Calculated properties

Calculations on an ordered alloy with germanium at a site fraction x = 1/2 on the silicon sublattice of silicon in Fd$\bar{3}$m (neutral SiGe supercell, space group F$\bar{4}$3m, uniaxial tension along [111], all other stress components relaxed) with DFT-r2SCAN yield a true axial stress σ$_{t}$ under 15% tensile strain of 17.5 GPa, a true axial stress σ$_{t}$ under 17.5% tensile strain of 17.9 GPa, a true axial stress σ$_{t}$ under 20% tensile strain of 17.8 GPa and a true axial stress σ$_{t}$ under 22.5% tensile strain of 16.8 GPa.

With RPBE, we obtain for rhombohedral alumina in R$\bar{3}$c (corundum phase, under uniaxial tensile stress in the [10$\bar{1}$1] direction) a true axial stress σ$_{t}$ under 15% tensile strain of 23.2 GPa.

Calculations on hexagonal aluminum nitride in P6$_{3}$mc (wurtzite phase, tensile loading along [0001] at a fixed pressure of −2 GPa, remaining stresses relaxed, stress and strain measured from the hydrostatically loaded crystal) with RPBE yield a true axial stress σ$_{t}$ under 1% tensile strain of 3.11 GPa, a true axial stress σ$_{t}$ under 2.5% tensile strain of 7.86 GPa, a true axial stress σ$_{t}$ under 5% tensile strain of 15.6 GPa, a true axial stress σ$_{t}$ under 7.5% tensile strain of 22.7 GPa, a true axial stress σ$_{t}$ under 10% tensile strain of 28.5 GPa and a true axial stress σ$_{t}$ under 12.5% tensile strain of 32.3 GPa.

With RPBE, we obtain for Al in Fm-3m (in tension along [110], other stresses relaxed) a true axial stress σ$_{t}$ under 15% tensile strain of 4.50 GPa, a true axial stress σ$_{t}$ under 16.2% tensile strain of 4.44 GPa and a true axial stress σ$_{t}$ under 17.5% tensile strain of 4.31 GPa.

Calculations on cubic copper in Fm$\bar{3}$m (under uniaxial tension along [110], all other stress components relaxed) with RPBE yield a true axial stress σ$_{t}$ under 10% tensile strain of 4.03 GPa.

Calculations on tetragonal tungsten disilicide in I4/mmm (C11b phase, tensile loading in the [100] direction with the other stresses relaxed, hydrostatic pressure fixed at 8 GPa, stress and strain measured from the hydrostatically loaded state) with DFT-PBEsol yield a true axial stress σ$_{t}$ under 1% tensile strain of 4.25 GPa, a true axial stress σ$_{t}$ under 2.5% tensile strain of 10.2 GPa, a true axial stress σ$_{t}$ under 5% tensile strain of 19.0 GPa, a true axial stress σ$_{t}$ under 7.5% tensile strain of 26.5 GPa, a true axial stress σ$_{t}$ under 10% tensile strain of 32.9 GPa and a true axial stress σ$_{t}$ under 12.5% tensile strain of 38.1 GPa.

Calculations on orthorhombic titanium disilicide in Fddd (C54 phase, b < a < c, uniaxial tension along [101], all other stress components relaxed) with DFT-r2SCAN yield a true axial stress σ$_{t}$ under 1% tensile strain of 2.20 GPa, a true axial stress σ$_{t}$ under 2.5% tensile strain of 5.41 GPa, a true axial stress σ$_{t}$ under 5% tensile strain of 10.5 GPa, a true axial stress σ$_{t}$ under 7.5% tensile strain of 15.2 GPa, a true axial stress σ$_{t}$ under 10% tensile strain of 19.1 GPa and a true axial stress σ$_{t}$ under 12.5% tensile strain of 21.8 GPa.

Calculations on tetragonal molybdenum disilicide in I4/mmm (C11b phase, tensile loading in the [100] direction with the other stresses relaxed, hydrostatic pressure fixed at 8 GPa, stress and strain measured from the hydrostatically loaded state) with DFT-r2SCAN yield a true axial stress σ$_{t}$ under 1% tensile strain of 4.07 GPa, a true axial stress σ$_{t}$ under 2.5% tensile strain of 9.84 GPa, a true axial stress σ$_{t}$ under 5% tensile strain of 18.7 GPa, a true axial stress σ$_{t}$ under 7.5% tensile strain of 26.5 GPa, a true axial stress σ$_{t}$ under 10% tensile strain of 33.2 GPa and a true axial stress σ$_{t}$ under 12.5% tensile strain of 38.8 GPa.

With DFT-r2SCAN, we obtain for NiSi in Pnma (MnP-type structure, axes b < a < c, in tension along [110], other stresses relaxed) (remark: the structure may change to another form before the highest stress; not well converged with the k-mesh, so an early peak may not be real) a true axial stress σ$_{t}$ under 12.8% tensile strain of 19.7 GPa, a true axial stress σ$_{t}$ under 13.1% tensile strain of 19.8 GPa, a true axial stress σ$_{t}$ under 13.8% tensile strain of 20.0 GPa, a true axial stress σ$_{t}$ under 15% tensile strain of 20.2 GPa and a true axial stress σ$_{t}$ under 17.5% tensile strain of 19.5 GPa.

Calculations on cubic titanium nitride in Fm$\bar{3}$m (uniaxial strain ⊥ (110), zero transverse strain) with DFT-r2SCAN (remark: run without spin, though a magnetic state lies lower at the highest stress; past the first instability in r2SCAN) yield a true axial stress σ$_{t}$ under 27% tensile strain of 58.4 GPa, a true axial stress σ$_{t}$ under 30% tensile strain of 58.5 GPa, a true axial stress σ$_{t}$ under 33% tensile strain of 58.2 GPa, a true axial stress σ$_{t}$ under 36% tensile strain of 57.8 GPa and a true axial stress σ$_{t}$ under 39% tensile strain of 57.2 GPa.

With RPBE, we obtain for an ordered alloy with C on 1 of 8 P sites in InP in F-43m (neutral In8P7C cell of symmetry F-43m, in tension along [111], other stresses relaxed) a true axial stress σ$_{t}$ under 1% tensile strain of 0.87 GPa, a true axial stress σ$_{t}$ under 2.5% tensile strain of 2.15 GPa, a true axial stress σ$_{t}$ under 5% tensile strain of 4.25 GPa, a true axial stress σ$_{t}$ under 7.5% tensile strain of 6.16 GPa, a true axial stress σ$_{t}$ under 10% tensile strain of 7.84 GPa and a true axial stress σ$_{t}$ under 12.5% tensile strain of 8.93 GPa.

Calculations on CoSi2 in Fm-3m (fluorite-type structure, in tension along [100], other stresses relaxed) with RPBE yield a true axial stress σ$_{t}$ under 1% tensile strain of 1.11 GPa, a true axial stress σ$_{t}$ under 2.5% tensile strain of 2.62 GPa, a true axial stress σ$_{t}$ under 5% tensile strain of 4.90 GPa, a true axial stress σ$_{t}$ under 7.5% tensile strain of 7.03 GPa, a true axial stress σ$_{t}$ under 10% tensile strain of 8.98 GPa and a true axial stress σ$_{t}$ under 12.5% tensile strain of 10.8 GPa.